| Formula | Case | Functional | Remark | Arrhenius activation energy of molecular desorption at 250 °C [eV] | 150 °C rate constant for desorption as the intact molecule, as log10(k/s⁻¹) | 250 °C rate constant for desorption as the intact molecule, as log10(k/s⁻¹) | 350 °C rate constant for desorption as the intact molecule, as log10(k/s⁻¹) | 450 °C rate constant for desorption as the intact molecule, as log10(k/s⁻¹) |
|---|---|---|---|---|---|---|---|---|
| amorphous HfO2 with 6.7 OH per nm² | butylsilane adsorbed, 1.19 nm² cell | transition-state theory on optB88-vdW//r2SCAN+rVV10 | not checked against measurements; one patch of a glass that a learned potential made | 0.85 | 7.1 | 9.0 | 10.3 | 11.3 |